DFT results

Formula, System, Functional, Remark, Shortest edge of the pseudocubic cell [Å], Middle edge of the pseudocubic cell [Å], Longest edge of the pseudocubic cell [Å]
"(Si, Ti)-codoped t-ZrO2 (P42/nmc) with dopants on 6.25% and 6.25% of cation sites, respectively", "stress-free, one quasi-random Zr28Si2Ti2O64 cell", r2SCAN+rVV10, "not checked against measurements; the tetragonal cell is distorted, and is tetragonal only on average", 5.034, 5.049, 5.236
antipolar o-HfO2 (Pbca) with 12.5% of cation sites occupied by In and 12.5% by Ta, "stress-free, one quasi-random Hf24In4Ta4O64 cell", DFT-r2SCAN, not checked against measurements, 5.000, 5.063, 5.222